First-principles data

formula, symmetry, system, method, remark, result
an adlayer of atomic Ti on Si-terminated TiSi(210) (axes b < c < a), -, 0.97 nm² cell, RPBE//rev-vdW-DF2, not checked against measurements; lies above a mixture of thinner and denser layers in rev-vdW-DF2; the program warned about an electronic state, "average formation energy per adsorbed species at 6.2 per square nanometre, referred to solid titanium 0.65 eV; average formation energy per adsorbed species at 8.2 per square nanometre, referred to solid titanium 0.47 eV; average formation energy per adsorbed species at 10.3 per square nanometre, referred to solid titanium 0.39 eV; average formation energy per adsorbed species at 12.3 per square nanometre, referred to solid titanium 0.29 eV"
GaN, -, "(V_N–In_Ga) defect complex, charge +1, atom: Ga with 3 N at 1.92 to 1.93 Å, 2.0 Å from the defect", r2SCAN, the vacancy's electrons may be shared out unevenly, net Bader charge on Ga in the ground state 1.33 e; Ga Bader charge variation ΔQ with respect to the perfect lattice -0.28 e
α-quartz SiO2(0001) with 9.7 F per nm², -, surface O atom (bonded to 2 Si; 2.4 Å below the surface's top heavy atom; one of 7 alike), r2SCAN on r2SCAN+rVV10 geometries, -, "O Bader charge (ground state) -1.61 e; Bader atomic charge q(O) in the core-hole final state, hole charge counted -0.89 e"
gaseous AsO⁻, -, "triplet, anion of: arsenic monoxide", ωB97X-D3(BJ), -, As Hirshfeld charge -0.47 e; O Hirshfeld charge -0.53 e; Hirshfeld spin population ρ_spin(As) 1.52; Hirshfeld spin population ρ_spin(O) 0.48
"the aqueous cleavage of the Si-N bond of SiH-NH at a corner of the cage Si4(NH)6, whose other corners bear H (a cluster model of silicon nitride) by water (helped by H3PO4)", -, "3 further explicit waters, etchant at 1 mol/L, associative path", ωB97M-V/SMD//B3LYP-D4, "this method missed its lab check; no saddle was found, so a constrained structure stands in for it", "Eel(TS1, Si-O formation) − Eel(separated reactants) -45.6 kJ/mol"
vitreous HfAl2O5, -, "reaction Al-O + H2O → Al-OH + H-O of one molecule with one Al-O bond, for cleavage of one 1.73 Å bond chosen for its low transition- and final-state energies, with attack on Al bound to 4 O and the leaving O bridging 3 Al at 116° and 125° to the cleaved bond", r2SCAN+rVV10, this method missed its lab check on reaction energies; a learned potential made the glass; other bonds change too; the search is unsure in glasses with a metal; the molecule falls apart with next to no barrier; the attacked bond doesn't fully break, "Gibbs energy of reaction ΔrG (25 °C, all partial pressures 1 bar) -0.33 eV; Gibbs energy of reaction ΔrG (400 °C, all partial pressures 1 bar) 0.32 eV; Gibbs energy of reaction ΔrG (900 °C, all partial pressures 1 bar) 1.15 eV"
Ta((CH3)3CN)(N(CH3)2)N adsorbed on N-terminated ε-TaN(10-11), -, -, r2SCAN+rVV10//rev-vdW-DF2, the same calculation in rev-vdW-DF2 missed its lab check, "formation energy taking Ta(s), CH4(g), NH3(g) and H2(g) as the reference states 0.54 eV"
BH2Cl adsorbed on the Mo(111) surface, -, -, optB88-vdW//rev-vdW-DF2, "the same calculation in rev-vdW-DF2 missed its lab check; some starts fell apart, so it may be short-lived", "ΔE_ads (negative for stable adsorption) -2.50 eV; formation energy relative to BH3(g), HCl(g) and H2(g) -3.45 eV"
uncovered (0001) face of cobalt, -, "surface Co atom (bonded to 9 Co, and to N of the adsorbate; level with the adsorbate-free surface's top heavy atom; one of 2 alike) beside reacted NF3 (split into N (on Co) and 3 × F (on Co)), coverage = 1.19/nm2", r2SCAN+rVV10, other products may be lower, Co-Co bond length (min) 2.37 Å; longest Co–Co bond length 2.70 Å; distance from surface Co to the bonded N atom of the adsorbate 1.76 Å
elementary step NHN* + * → NH* + N* on W(110), -, -, optB88-vdW//rev-vdW-DF2, the same calculation in rev-vdW-DF2 missed its lab check, Ea from the adsorbed reactant 0.15 eV
substitution of Si by Mn at the coincidence interface formed by the Si-terminated (111) surface of CoSi2 and the (0001) surface of β-Si3N4, -, "areal solute density 1/0.49 nm⁻², commensurate 4:1 surface cells, θ = 0°, ε(Si3N4) = -1.2%, -1.2%", PBEsol, "not checked against measurements; an idealized interface, with no sites tried inside the Si3N4", "ΔE_seg for the lowest-energy segregation site, bulk CoSi2 substitutional reference (negative = attractive) -0.23 eV"
bare TiN(100), -, "reaction TiCl4 → TiCl3* + Cl*, 1.16 nm² cell", rev-vdW-DF2//r2SCAN+rVV10, r2SCAN+rVV10 missed its lab check on barriers; a structure isn't fully relaxed; the path was followed in a higher electronic state, energy barrier with respect to the adsorbed state 1.23 eV; ΔE‡ relative to the separated reactants -2.61 eV
Si36O75H6 model of amorphous SiO2 with a 1:6 OH-to-Si ratio, -, "reaction Si-OH + H2 → Si-H + H2O of one molecule with one Si-OH bond, for cleavage of one typical Si–O bond of length 1.62 Å, Si center bound to 4 O, departing O bound to 1 H and 1 Si, Si–O–H angle 124°", PBE0-D3(BJ) on r2SCAN+rVV10 geometries, the same calculation in r2SCAN+rVV10 missed its lab check on reaction energies; the glass is a bond-switching model, overall reaction energy from the separated molecule and glass to the reacted glass and gaseous by-product (negative if exothermic) 1.04 eV
F substituting for one Al atom at a depth of 5.8 Å in Al-terminated RuAl(100), -, -, rev-vdW-DF2, -, signed vertical distance of F above the clean slab's top atoms -5.33 Å; Δr(F) relative to the lattice site 0.46 Å; shortest d(F–Ru) 2.29 Å; shortest d(F–Al) 2.60 Å; F Bader charge -0.66 e; maximum relaxation distance of any host atom 0.09 Å
Si at the Σ3 (112)[1-10] symmetric tilt grain boundary in fcc Cu, -, "substituting for Cu, 6.39 solute atoms per nm²", LAK + Landauer transport, the same calculation in r2SCAN missed its lab check on pure metals' clean boundaries; may not be converged, solute contribution to the specific grain boundary resistance 0.341 fΩ m²; area-normalized resistance 0.450 fΩ m²; average reflection probability R 33.6 %; Landauer conductance per unit cross-sectional area 0.7468 ×10¹⁵ S/m²
monoclinic HfO2(001) hydroxylated to 7.6 bridged OH groups/nm², -, "surface O atom (bonded to 2 Hf, and to Hf of the adsorbate; 0.1 Å below the adsorbate-free surface's top heavy atom; O-Hf 2.14 to 2.15 Å, O-adsorbate Hf 1.98 Å) beside the adsorbed product of the step O-H* + O-Hf(NEtMe)3* → (O)2Hf(NEtMe)2* + HNEtMe (earlier: Hf(NEtMe)4 binds at O-H and loses NEtMe as HNEtMe), coverage = 0.95/nm2", r2SCAN on r2SCAN+rVV10 geometries, the product may have lower forms, "O Bader charge (ground state) -1.30 e; Bader atomic charge q(O) in the core-hole final state, hole charge counted -0.79 e"
amorphous Al2O3 with 7.2 F per nm², -, "F atom (bonded to 3 Al of the surface) of reacted HF (split into F (on Al) and H (on O)), coverage 0.90 per nm²", HSE06 ΔSCF on r2SCAN+rVV10 geometries, "not checked against measurements; one small patch, and a learned potential made the glass; the surface is metastable, as it has a lower form; other products may be lower", F 1s binding energy shift relative to F bonded to H in gas-phase HF -1.11 eV
amorphous HfF4, -, "reaction Hf(hfac)3* + F* + Hhfac(g) → Hf(hfac)4* + HF(g) at a top Hf atom (originally bonded to 6 F), 1.39 nm² cell", r2SCAN+rVV10, not checked against measurements; a state may be metastable; crowded by its periodic images; includes a rearrangement of the surface; one site of one small amorphous model, reaction energy for uptake of the ligand 0.37 eV
an isolated pair of neutral Ba atoms, -, lowest electronic state found, scalar-relativistic r2SCAN, -, ΔE from the lowest to the next-lowest electronic configuration found at R = 3 Å 0.27 eV; ΔE from the lowest to the next-lowest electronic configuration found at R = 3.25 Å 0.22 eV
AlNi, Pm-3m, "uniaxial tension along [100] superimposed on a constant hydrostatic pressure of 4 GPa, other stress components relaxed, stress and strain relative to the hydrostatic state", r2SCAN, past the first instability in r2SCAN, σ_true at 70% tensile strain 47.6 GPa
stepwise complex formation [MnF3(H2O)3]⁻ + F⁻ ⇌ [MnF4(H2O)2]²⁻ + H2O in water, -, -, PBE0-D3(BJ)/SMD//B3LYP-D4 with 12 explicit outer waters, the same calculation in ωB97M-V/SMD missed its lab check; the method's mean absolute error on like measurements is 2.2 log units, log K for binding at 25 °C -1.9
amorphous Ga-Zn oxide (Ga:Zn = 1:5), -, "Zn atom (bonded to 4 O; 3.43 Å from the defect) at interstitial H (charge -1; as H on metal; nearest metals Zn at 1.7 Å, Zn at 2.0 Å, Zn at 2.2 Å, Zn at 3.0 Å and Ga at 3.2 Å)", HSE06 on r2SCAN geometries, such values missed their lab check; a learned potential made the glass; usually not the lowest form at this charge, ⁶⁷Zn quadrupole coupling C_Q (eQV_zz/h) 20.5 MHz
V3CAs, Cmcm, "at the r2SCAN equilibrium geometry, lattice constants ordered a < c < b", HSE06 + Boltzmann transport with a constant mean free path, not checked against measurements, "transverse orbital magnetoresistance ratio averaged over three axes for field times mean free path of 100 T nm 1.8 %; transverse orbital magnetoresistance ratio averaged over three axes for field times mean free path of 1000 T nm 36 %; orbital Δρ/ρ (B ∥ I, three-axis average, Bℓ = 100 T nm) 0.81 %; orbital Δρ/ρ (B ∥ I, three-axis average, Bℓ = 1000 T nm) 14 %"
gaseous Co(NH2)2, -, name: diamidocobalt, CCSD(T)//ωB97X-D3(BJ), not checked against measurements, IP_vert 8.27 eV; adiabatic ionization energy 8.19 eV
clean NiSi(010) surface (indexed in Pnma with b as the shortest axis), -, "C atom (bonded to 3 H and C; 3.0 Å above the adsorbate-free surface's top heavy atom; one of 2 alike) of intact adsorbed AlEt3, coverage = 0.89/nm2", PBEsol ΔSCF on r2SCAN+rVV10 geometries, "its lab check passed, but had no case like this; the thin slab distorts; the surface is metastable, as it has a lower form; at best metastable, as a reacted form is lower", C 1s core-electron binding energy (CEBE) from EF on a scale anchored to one measured line 284.15 eV
the 180° domain wall on (31-40) in wurtzite SiC, -, "an IDB* with a kink every 3½ cells, whose step moves those kinks", LDA on r2SCAN+rVV10 geometries, not checked against measurements, "domain-wall energy 546.4 mJ/m²; ΔE‡ for a one-step displacement of the whole domain wall, per wall area 269.2 mJ/m²"
two hcp ruthenium(0001) electrodes joined by 7 chlorine atoms per square nanometre, -, "bottom-up layer sequence, 0° between close-packed rows", PBEsol, the same calculation in r2SCAN missed its lab check; an idealized interface, work of separation at the weakest cut 1.75 J/m^2
SiHCH3(ads) → SiCH3(ads) + H(ads) on Si-terminated NbSi2(10-12), -, -, rev-vdW-DF2, this method missed its lab check, Ea from the adsorbed reactant 0.03 eV
"fluorinated beta-Ga2O3(010), 11.6 F/nm²", -, "reaction Ga* + 3 F* + 2 CH3OH(g) → Ga vacancy + GaF(OCH3)2(g) + 2 HF(g) at a top Ga atom (originally bonded to 3 F and 2 O), in-plane supercell area: 1.37 nm2", ωB97M-V//r2SCAN+rVV10, "r2SCAN+rVV10 missed its lab check on which materials etch; the surface is metastable, as it has a lower form", overall energy of reaction per atom etched 5.37 eV
amorphous-phase InGaZnO4, -, "O atom (neighbours Ga at 1.76 Å (which has 4 O), In at 1.99 Å (4 O); 3.55 Å from the defect) at an O vacancy holding one H (charge -1; as H on metal; the missing O was bonded to 2 In and 1 Zn; nearest metals In at 1.9 Å, Zn at 2.2 Å, In at 2.2 Å, Ga at 3.3 Å and Ga at 3.6 Å)", LAK ΔSCF on r2SCAN geometries, "not checked against measurements; a learned potential made the glass; it may ionize in a larger cell; metals trap two of the electrons, and in HSE06 such forms are almost never as stable as charge +1; includes a lasting rearrangement of the glass; without the cell's charged background, about 0.2 eV higher per unit of positive charge", oxygen 1s core-level binding energy minus its mean value in the film without defects -0.91 eV
the gas-phase dissociation ZrH2F2 → ZrHF2 + H, -, -, CCSD(T)//ωB97X-D3(BJ), not checked against measurements, ΔE_diss(0 K) 3.15 eV
cubic Y2O3, -, "N_O defect, lowest-energy configuration for each charge state", DD-r2SCAN, not checked against measurements, "lowest eigenvalue of the elastic dipole tensor in charge state -1, with the Fermi level at the VBM (positive for lattice expansion) 2.9 eV; middle eigenvalue of the elastic dipole tensor, charge state -1, EF at the valence band maximum (positive for lattice expansion) 3.3 eV; most positive principal value of the elastic dipole tensor for charge state -1, Fermi level pinned at the VBM (positive for an expansive defect) 5.5 eV"